Relaxed structures from a DFT study of gaseous LaCl3(py); name: trichloro(pyridine)lanthanum

They can include metastable forms and fragments. An ion may have rearranged or come apart. Learned potentials proposed many of the starting structures.

The neutral form of LaCl3(py) (5 C, 3 Cl, 5 H, 1 La and 1 N atoms, singlet), relaxed in ωB97X-D3(BJ):
15
pbc="F F F"
La -2.495 -1.677 0.011
Cl -1.935 -2.801 -2.298
Cl -2.115 -3.127 2.156
Cl -4.057 0.428 0.233
C -0.35 0.987 0.565
C 0.791 1.78 0.605
C 1.959 1.302 0.01
C 1.943 0.05 -0.606
C 0.759 -0.679 -0.601
N -0.36 -0.22 -0.022
H -1.296 1.32 1.005
H 0.758 2.756 1.092
H 2.873 1.901 0.024
H 2.833 -0.359 -1.089
H 0.69 -1.66 -1.084

The cation of LaCl3(py) (5 C, 3 Cl, 5 H, 1 La and 1 N atoms, charge +1, doublet), relaxed in ωB97X-D3(BJ):
15
pbc="F F F"
La -2.261 -1.667 -0.204
Cl -1.799 -3.42 -1.996
Cl -3.593 -2.079 2.123
Cl -4.627 -0.46 0.349
C -0.108 0.844 0.784
C 1.028 1.639 0.859
C 2.101 1.352 0.011
C 2.001 0.28 -0.878
C 0.831 -0.467 -0.89
N -0.206 -0.191 -0.073
H -0.973 1.037 1.429
H 1.068 2.468 1.568
H 3.01 1.959 0.046
H 2.818 0.023 -1.556
H 0.71 -1.317 -1.571

The anion of LaCl3(py) (5 C, 3 Cl, 5 H, 1 La and 1 N atoms, charge -1, doublet), relaxed in ωB97X-D3(BJ):
15
pbc="F F F"
La -2.204 -1.726 -0.268
Cl -2.003 -2.891 -2.665
Cl -2.1 -3.571 1.661
Cl -4.36 -0.176 0.019
C -0.419 0.998 0.585
C 0.643 1.85 0.738
C 1.935 1.502 0.243
C 2.036 0.238 -0.41
C 0.939 -0.574 -0.534
N -0.325 -0.244 -0.045
H -1.415 1.266 0.954
H 0.478 2.807 1.244
H 2.794 2.167 0.351
H 2.99 -0.102 -0.826
H 1.011 -1.542 -1.045

The neutral form of LaCl2(py) (5 C, 2 Cl, 5 H, 1 La and 1 N atoms, doublet), relaxed in ωB97X-D3(BJ):
14
pbc="F F F"
La 0.226 0.444 1.686
Cl 2.658 0.914 2.55
Cl -1.785 1.587 2.922
C 0.998 -1.224 -0.397
C 1.125 0.01 -0.996
C -0.006 0.897 -1.035
C -1.275 0.285 -0.751
C -1.309 -0.958 -0.159
N -0.171 -1.664 0.211
H 1.861 -1.889 -0.298
H 2.095 0.324 -1.389
H 0.055 1.871 -1.523
H -2.209 0.819 -0.946
H -2.262 -1.417 0.125

The cation of LaCl2(py) (5 C, 2 Cl, 5 H, 1 La and 1 N atoms, charge +1, singlet), relaxed in ωB97X-D3(BJ):
14
pbc="F F F"
La -2.041 2.435 -0.245
Cl -0.281 4.187 -0.756
Cl -2.848 2.298 2.156
C -0.812 -0.616 0.599
C 0.026 -1.717 0.709
C 1.205 -1.739 -0.039
C 1.506 -0.656 -0.869
C 0.616 0.408 -0.924
N -0.527 0.425 -0.209
H -1.735 -0.548 1.184
H -0.241 -2.539 1.377
H 1.887 -2.59 0.028
H 2.422 -0.631 -1.463
H 0.821 1.285 -1.547

The anion of LaCl2(py) (5 C, 2 Cl, 5 H, 1 La and 1 N atoms, charge -1, singlet), relaxed in ωB97X-D3(BJ):
14
pbc="F F F"
La 0.933 -0.889 1.058
Cl 3.628 -1.298 0.861
Cl 0.095 -1.881 3.463
C 0.38 -0.282 -1.54
C 0.615 0.951 -1.004
C -0.029 1.338 0.275
C -1.316 0.615 0.418
C -1.482 -0.605 -0.169
N -0.463 -1.25 -0.925
H 0.882 -0.597 -2.463
H 1.31 1.633 -1.506
H -0.013 2.398 0.546
H -2.127 1.036 1.023
H -2.413 -1.169 -0.037
